Calculations on a free-standing 2D crystal of MoSSe (bilayer, 180° twist, S on top of Se) with vdW-DF-C09 (remark: doubtful) yield an electron affinity of 3.76 eV. With r2SCAN+rVV10, we obtain for a free-standing 2D crystal of WSSe (two monolayers in the same orientation, sulfur above selenium) (remark: doubtful) an electron affinity of 3.36 eV. With revTPSS, we obtain for a sheet of BP (two layers, parallel, B over B) an electron affinity of 4.40 eV. With HSE06, we obtain for a free-standing 2D crystal of indium monosulfide (bilayer, parallel stacking, S above a hollow site) an electron affinity of 4.37 eV. With HSE06, we obtain for a free-standing 2D crystal of lead selenide (remark: doubtful) an electron affinity of 4.22 eV. Calculations on a sheet of WSeTe with LDA (remark: doubtful) yield an electron affinity of 3.41 eV. Calculations on a free-standing 2D crystal of tungsten dioxide with PBE0@PBE yield an electron affinity of 4.22 eV. Calculations on a sheet of Sb2Se2Te with r2SCAN (remark: doubtful) yield an electron affinity of 4.08 eV.